Within r2SCAN+rVV10, SnPtS2Te2 (P3m1) (remark: doubtful: it relaxed to a cell whose proportions differ from the given one's by over 8%; without LO-TO splitting) is found to have a highest-frequency Γ mode without LO–TO splitting of 306 1/cm.

Mg6S2Te3Se (P1, #1) was studied in r2SCAN (remark: without LO-TO splitting), where its highest-frequency Γ mode without LO–TO splitting equals 327 1/cm.